Calculated properties

Task: estimate the r2SCAN+U result for YCuO3 [Pnma].
Answer: bulk modulus B 141 GPa

Q: What does r²SCAN give for lithium tantalum oxide (Li₈TaO₆) [P1̄, No. 2]?
A: The bulk modulus B is 106 GPa.

Task: estimate the r²SCAN result for CaGd₂Al₄SiO₁₂ [I4₁/acd, No. 142].
Answer: bulk modulus B 176 GPa

Task: estimate the r²SCAN result for Ru₈Al₃Ge₄Si₃ [P4/nmm, No. 129].
Answer: bulk modulus B 211 GPa